Computed values

LiAg2 (P-62m), -1.2% uniaxial strain along [1-100] by RPBE -> V/N 17 A^3/atom